{"formula": "orthorhombic In₃Pd₃Pt₃Sc₂Zr", "sg": "Imm2, No. 44", "xc": "GAM", "volume [Å³/atom]": 18.4}
{"formula": "Pb3Ge5", "sg": "Pmm2", "xc": "HSE12s", "density of states within about 0.4 eV of the Fermi level [states/eV per atom]": 0.152}
{"formula": "Y2Cu3Al", "sg": "Cm", "xc": "hybrid DFT (HSE06)", "density of states within about 0.2 eV of the Fermi level [states/eV per atom]": 0.513}
{"formula": "tetragonal Al₄GeNi", "sg": "P4/mmm, No. 123", "xc": "DFT (LDA)", "density of states within about 0.2 eV of the Fermi level [states/eV per atom]": 0.311}
{"formula": "triclinic Ga₂MgS₃Se", "sg": "P1, No. 1", "xc": "SOGGA", "volume [Å³/atom]": 22.2}
{"formula": "MnTiF6", "sg": "Fm-3m", "case": "-2% uniaxial strain along [111]", "xc": "MS-B86bl", "magnetic moment [μB/atom]": 0.62}
{"formula": "tetragonal Ir₂RhTa", "sg": "P4/mmm, No. 123", "xc": "SevenNet-l3i5 (machine-learned potential)", "bulk modulus [GPa]": 307}
{"formula": "trigonal HfSe₆TiZr", "sg": "P312, No. 149", "xc": "OFR2", "remark": "doubtful: it includes the strain energy of another functional's geometry", "formation energy [eV/atom]": -1.37}
{"formula": "monoclinic Mn₂S₃TeZn₂", "sg": "Pm, No. 6", "xc": "MACE-MPA-0 (machine-learned potential)", "remark": "without LO-TO splitting", "highest zone-center phonon [cm-1]": 309}
{"formula": "rhombohedral Al₄As₂PSb", "sg": "R3m, No. 160", "case": "+2% strain applied along the [0001] axis", "xc": "SOGGA", "volume [Å³/atom]": 23.8}
{"formula": "rhombohedral C₂Ge₅Sn", "sg": "R3m, No. 160", "case": "biaxially strained by +1.5% in the (0001) plane, cell otherwise fixed", "xc": "hybrid DFT (HSE06)", "theoretical band gap [eV]": 0.00}
{"formula": "hexagonal GeNbNi₆", "sg": "P-6m2, No. 187", "xc": "SCAN+rVV10", "density of states within about 0.2 eV of the Fermi level [states/eV per atom]": 0.410}